Calculated properties

Within ωB97M-V//r2SCAN+rVV10, the reaction O-Ta(NMe2)4* + OH → O-Ta(NMe2)3(OH)* + NMe2 (ligand's substitution by a radical; following O-H* + Ta(NMe2)5 → O-Ta(NMe2)4* + HNMe2; the grafted Ta is bonded to one O of the surface) on low-cristobalite SiO₂(101) with 4.9 single silanol groups per square nanometre (1.63 nm² cell) (remark: not checked against measurements; a lower path may exist; the saddle may be that of another motion) is found to have an E_TS relative to separated reactants of -1.79 eV and a ΔE‡_rev (referenced to an intermediate) of 0.22 eV.
Within PBE0-D3(BJ) on r2SCAN+rVV10 geometries, the reaction Ti-O + NH3 → Ti-NH2 + H-O of one molecule with one Ti-O bond in a-TiSi₂O₆ (at one 2.18 Å bond picked for a low product, with the attacked Ti bonded to 6 O, and the leaving O to 3 Ti at angles of 92° and 98° to the bond) (remark: barely checked against measurements; a learned potential made the glass; other bonds change too; probably about 0.2 eV too low, to judge by coupled cluster on molecules; the search is unsure in glasses with a metal) is found to have a ΔE‡ (relative to the separated gas molecule and glass) of 0.15 eV.
Within r2SCAN on r2SCAN+rVV10 geometries, the reaction Si-O + HBr → Si-Br + H-O of one molecule with one Si-O bond in methylated silica glass (SiCOH) with three Si atoms per methyl group (simulation cell Si₃₀C₁₀O₅₅H₃₀) (at one 1.62 Å bond picked for a low transition state, with the attacked Si bonded to 4 O, and the leaving O to 2 Si at an angle of 122° to the bond) (remark: barely checked against measurements; the glass is a bond-switching model; probably about 0.2 eV too low, to judge by coupled cluster on molecules; the attacked bond doesn't fully break) is found to have a ΔE‡ (relative to the separated gas molecule and glass) of 0.93 eV and an E_act with respect to the molecule's most favorable state next to the bond of 1.15 eV.
The reaction La-O + H2 → La-H + H-O of one molecule with one La-O bond in a-LaAlO₃ (mean over 3 typical bonds) was studied in rev-vdW-DF2 on r2SCAN+rVV10 geometries (remark: barely checked against measurements; a learned potential made the glass; probably about 0.2 eV too low, to judge by coupled cluster on molecules; the search is unsure in glasses with a metal; at some sites the attacked bond doesn't fully break; at some sites it includes a lasting rearrangement of the glass), where its ΔE‡ (relative to the separated gas molecule and glass) equals 1.93 eV.
The etch step (*N)3Si(NH2) + HF(g) + H2O(g) → (*N)2SiF(NH2) + *NH + H2O(g) (HF breaking the Si-N back bond, with H2O as the proton's relay) on amorphous Si₃N₄ slab bearing 4.3 NH₂ and 4.3 NH per square nanometer of surface (at the Si that starts bonded to N at 1.72, N at 1.75, N at 1.77 and N at 1.77 Å, whose 1.77 Å bond breaks, 1.16 nm² cell) was studied in r2SCAN+rVV10 (remark: this method missed its lab check on barriers; a higher saddle may lie on the way; a lower path may exist; its edge-sharing tetrahedra may be unusually reactive; one patch of a glass that a learned potential made; one site of one small amorphous model; the surface is metastable, as it has a lower form), where its TS energy relative to isolated reactants equals 0.27 eV.
The reaction Se-Se + HCl → Se-Cl + H-Se of one molecule with one Se-Se bond in amorphous As2Se3 (at one 2.33 Å bond picked as typical, with the attacked Se bonded to 1 Se and 1 As, and the leaving Se to 1 Se and 1 As at an angle of 108° to the bond) was studied in PBE0-D3(BJ) on r2SCAN+rVV10 geometries (remark: barely checked against measurements; a learned potential made the glass; probably about 0.2 eV too low, to judge by coupled cluster on molecules; the highest of 2 saddles; a higher saddle may lie on the way), where its ΔE‡ (relative to the separated gas molecule and glass) equals 1.10 eV and its E_act with respect to the molecule's most favorable state next to the bond equals 1.48 eV.
Within r2SCAN+rVV10, the reaction P=O + H2 → P(H)-OH of one molecule with one P=O bond in B- and P-doped silica glass with B:P:Si = 3:2:14 (simulated as Si₂₈B₆P₄O₇₅) (at one 1.45 Å bond picked as typical, with the attacked P bonded to O at 1.45, O at 1.56, O at 1.56 and O at 1.58 Å, and the double bond's O to 1 P) (remark: barely checked against measurements; the glass is a bond-switching model; probably about 0.2 eV too low, to judge by coupled cluster on molecules) is found to have a ΔE‡ (relative to the separated gas molecule and glass) of 2.15 eV and an E_act with respect to the molecule's most favorable state next to the bond of 1.88 eV.
The reaction Si-CH3 + H2S → Si-SH + CH4 of one molecule with one Si-CH3 bond in Si₂₂C₂₂O₃₃H₆₆ model of organosilicate glass (SiCOH) with a methyl-to-silicon ratio of 1 (at one 1.85 Å bond picked for a low product, with the attacked Si bonded to 2 O and 2 C, and the leaving C to 3 H and 1 Si at angles of 111°, 111° and 112° to the bond) was studied in PBE0-D3(BJ) on r2SCAN+rVV10 geometries (remark: barely checked against measurements; the glass is a bond-switching model; probably about 0.2 eV too low, to judge by coupled cluster on molecules), where its ΔE‡ (relative to the separated gas molecule and glass) equals 2.08 eV and its E_act with respect to the molecule's most favorable state next to the bond equals 2.32 eV.
The reaction Ge-O + CH3OH → Ge-OCH3 + H-O of one molecule with one Ge-O bond in a-GeO₂ (lowest found in a search over such bonds) was studied in r2SCAN on r2SCAN+rVV10 geometries (remark: barely checked against measurements; a learned potential made the glass; probably about 0.2 eV too low, to judge by coupled cluster on molecules; the attacked bond doesn't fully break), where its ΔE‡ (relative to the separated gas molecule and glass) equals 0.05 eV.
The etch step I(g) → I (on its neighbour Si), with the surface's Si-Si (the named bond) parted, and Si-H formed (the first reaction of I• near the Si-Si dimer bond of (*Si)2(*SiH)SiI) on Si(100)-(2×1):H with one H on each dimer atom (1.18 nm² cell) was studied in RPBE//r2SCAN+rVV10 (remark: r2SCAN+rVV10 missed its lab check on barriers; a barrierless path may exist; another bond may react more easily; semilocal DFT tends to lower or remove radicals' barriers; the etchant has already bound at the start; the saddle may be that of another motion; without the halogen atom's spin-orbit coupling), where its transition state energy with respect to the separated reactants equals 0.03 eV.
Within r2SCAN on r2SCAN+rVV10 geometries, the reaction Si-O + H2 → Si-H + H-O of one molecule with one Si-O bond in amorphous Hf2Si2O5N2 (at one 1.63 Å bond picked for a low product, with the attacked Si bonded to 1 O and 3 N, and the leaving O to 1 Si and 2 Hf at angles of 123° and 126° to the bond) (remark: barely checked against measurements; a learned potential made the glass; probably about 0.2 eV too low, to judge by coupled cluster on molecules; the search is unsure in glasses with a metal; the highest of 2 saddles; a higher saddle may lie on the way) is found to have a ΔE‡ (relative to the separated gas molecule and glass) of 3.57 eV and an E_act with respect to the molecule's most favorable state next to the bond of 3.68 eV.
The reaction Si-C + HBr → Si-Br + H-C of one molecule with one Si-C bond in amorphous SiOCN with 11% H (modelled as Si40O40N18C10H14) (at one 1.86 Å bond picked as typical, with the attacked Si bonded to 2 O, 1 N and 1 C, and the leaving C to 2 H and 2 Si at angles of 109°, 110° and 112° to the bond) was studied in PBE0-D3(BJ) on r2SCAN+rVV10 geometries (remark: barely checked against measurements; the glass is a bond-switching model; probably about 0.2 eV too low, to judge by coupled cluster on molecules; the highest of 2 saddles; a higher saddle may lie on the way), where its ΔE‡ (relative to the separated gas molecule and glass) equals 1.46 eV and its E_act with respect to the molecule's most favorable state next to the bond equals 2.10 eV.
Within rev-vdW-DF2 on r2SCAN+rVV10 geometries, the reaction Si-Si + HCl → Si-Cl + H-Si of one molecule with one Si-Si bond in silicon-rich hydrogenated amorphous silicon nitride (SiN:H) with 13% H (modelled as Si52N56H16) (mean over 3 typical bonds) (remark: barely checked against measurements; the glass is a bond-switching model; probably about 0.2 eV too low, to judge by coupled cluster on molecules; many such bonds gave no path; at some sites the attacked bond doesn't fully break) is found to have a ΔE‡ (relative to the separated gas molecule and glass) of 2.40 eV and an E_act with respect to the molecule's most favorable state next to the bond of 0.60 eV.
The reaction Si-H + H2S → Si-SH + H2 of one molecule with one Si-H bond in hydrogenated amorphous silicon, with 10% H (modelled as H12Si108) (mean over 3 typical bonds) was studied in r2SCAN+rVV10 (remark: barely checked against measurements; a learned potential made the glass; some cells of the glass have a lower form; probably about 0.2 eV too low, to judge by coupled cluster on molecules), where its ΔE‡ (relative to the separated gas molecule and glass) equals 1.85 eV.
The reaction Ge-S + H2 → Ge-H + H-S of one molecule with one Ge-S bond in a-GeS₂ (at one 2.25 Å bond picked for a low transition state, with the attacked Ge bonded to 4 S, and the leaving S to 2 Ge at an angle of 104° to the bond) was studied in r2SCAN on r2SCAN+rVV10 geometries (remark: barely checked against measurements; a learned potential made the glass; other bonds change too; probably about 0.2 eV too low, to judge by coupled cluster on molecules; the highest of 2 saddles; includes a lasting rearrangement of the glass; a higher saddle may lie on the way), where its ΔE‡ (relative to the separated gas molecule and glass) equals 0.75 eV.
The reaction Si-O + NH3 → Si-NH2 + H-O of one molecule with one Si-O bond in a-CaMgSi₂O₆ (mean over 3 typical bonds) was studied in PBE0-D3(BJ) on r2SCAN+rVV10 geometries (remark: barely checked against measurements; a learned potential made the glass; probably about 0.2 eV too low, to judge by coupled cluster on molecules; the search is unsure in glasses with a metal; at some sites it includes a lasting rearrangement of the glass), where its ΔE‡ (relative to the separated gas molecule and glass) equals 2.03 eV.
The reaction Si-N + HCl → Si-Cl + H-N of one molecule with one Si-N bond in hydrogenated amorphous silicon carbonitride (SiCN:H) with 21% H (modelled as Si46N32C26H28) (at one 1.73 Å bond picked as typical, with the attacked Si bonded to 2 N and 2 C, and the leaving N to 3 Si at angles of 121° and 122° to the bond) was studied in r2SCAN+rVV10 (remark: barely checked against measurements; the glass is a bond-switching model; this glass's gap and easiest reactions may be those of defects; probably about 0.2 eV too low, to judge by coupled cluster on molecules; the attacked bond doesn't fully break), where its ΔE‡ (relative to the separated gas molecule and glass) equals 1.98 eV and its E_act with respect to the molecule's most favorable state next to the bond equals 1.00 eV.